DFT results

Within r2SCAN+rVV10, rock-salt LaAs (space group Fm-3m) is found to have a magnetic moment per atom of 0.0 μB/atom. the manganese silicide Mn<sub>3</sub>Si (space group Fm-3m) was studied in Meep, on r2SCAN, where its 365 nm extinction ratio as a wire-grid polarizer equals 45.6 dB and its transmittance of the wire-grid polariser at a wavelength of 365 nm equals 61 %. La2ZnSb4 (space group P-4m2) was studied in r2SCAN, where its bulk modulus equals 60 GPa. Y<sub>2</sub>Ni<sub>3</sub>In<sub>5</sub> intermetallic (space group Cmc2<sub>1</sub>) was studied in r2SCAN, where its smallest principal value of the phonon-limited resistivity tensor at 300 K equals 20.31 micro-ohm cm. Within r2SCAN, quasi-harmonic to first order, PrRuO3 (space group Pnma) is found to have a mean linear thermal expansion coefficient at 300 K from r2SCAN of 5.4 10⁻⁶/K, an average linear thermal expansion coefficient from 300 to 1000 K calculated with r2SCAN of 6.0 10⁻⁶/K, a mode-averaged Grüneisen parameter at 300 K calculated with the r²SCAN functional of 1.13 and an isochoric temperature derivative of pressure at 300 K from r2SCAN of 3.07 MPa/K. the titanium vanadium oxide Ti<sub>2</sub>VO<sub>4</sub> (space group C2/m) (temperature: 300) was studied in r2SCAN+U, where its Γ<sub>4ph</sub>/Γ<sub>total</sub> of heat-carrying phonons at 300 K (r2SCAN+U, BTE) equals 2.9 % and its MFP above which phonons contribute half of κ<sub>L</sub> at 300 K from the Boltzmann transport equation with r²SCAN+U equals 42.2 nm. Within r2SCAN, the silver indium gallium selenide Ag<sub>2</sub>InGaSe<sub>4</sub> (space group I-42m) is found to have a V/N of 26 Å3/atom. the zirconium titanium nitride Zr<sub>3</sub>TiN<sub>4</sub> (space group R-3m) was studied in r2SCAN, where its signed spin polarisation of the current (majority +, minority −) equals 0.00 %, its minimum plasma frequency over all directions equals 6.71 eV, its max. eigenvalue of the ω<sub>p</sub> tensor equals 6.94 eV, its electron mean free path–resistivity product λρ_0 equals 8.7 10⁻¹⁶ Ω m², its ρ × λ (best axis) equals 8.6 10⁻¹⁶ Ω m² and its highest ρλ among the transport axes equals 8.7 10⁻¹⁶ Ω m². Mo<sub>2</sub>BC (space group Cmcm) was studied in r2SCAN, where its V/N equals 10 Å3/atom. Within Boltzmann equation in the hybrid HSE06, tetragonal spinel CuCr<sub>2</sub>O<sub>4</sub> is found to have a mean relative phonon linewidth at 300 K (BTE, HSE06) of 2.20 %. Within phonons at Γ and the response to a field (r2SCAN), melilite-type Ba<sub>2</sub>ZnGe<sub>2</sub>O<sub>7</sub> is found to have a static dielectric constant ε<sub>s</sub> (AMSET input) of 9.0 and an effective POP energy of 45 meV. Within HSE06, PrBO3 (space group Pnma) (remark: 4f levels left out) is found to have a calculated lowest direct bandgap of 6.34 eV and a calculated E<sub>g</sub>^SOC of 6.33 eV.